| formula | symmetry | theory | remark | magnetic moment [μB/atom] |
|---|---|---|---|---|
| rhombohedral BiGaO$_{3}$ | R$\bar{3}$ | HSE06+D3 | - | 0.00 |
| cubic Na$_{2}$Sr$_{2}$(O$_{2}$)$_{3}$ | I2$_{1}$3 | r²SCAN | - | 0.00 |
| orthorhombic Fe$_{3}$Ir$_{5}$ | Cmmm | r²SCAN | - | 0.00 |
| orthorhombic LiEu$_{2}$YS$_{4}$ | Pnma | r²SCAN | the magnetic order is undecided | 1.75 |
| Heusler Pd$_{2}$MnAl | - | r²SCAN | the magnetic order is undecided | 1.09 |
| GdSc22TiTe12S24 | Pm | r²SCAN+rVV10 | the magnetic order is undecided | 0.13 |
| orthorhombic AgCl | Cmcm | r²SCAN+rVV10 | - | 0.00 |
| rhombohedral PbNiO$_{3}$ | R$\bar{3}$ | HSE | the magnetic order is undecided | 0.00 |
| La2RuVO6 | P21/c | r²SCAN | - | 0.10 |
| Pt4B | P-3m1 | r²SCAN | the magnetic order is undecided | 0.11 |
| příbramite (CuSbSe$_{2}$) | Pnma | optB86b-vdW | - | 0.00 |
| monoclinic TlSc$_{8}$Se$_{3}$S$_{9}$ | Cm | r²SCAN | - | 0.00 |
| Ca5Bi2Mg2TeI6 | P3m1 | HSE | - | 0.00 |
| Ba20Bi3Sc8O28 | P4/mmm | r²SCAN | the magnetic order is undecided | 0.02 |
| zinc-blende GeSi | F$\bar{4}$3m | r²SCAN | - | 0.00 |
| Ag2ZnSiSe4 | I-4 | r²SCAN | - | 0.00 |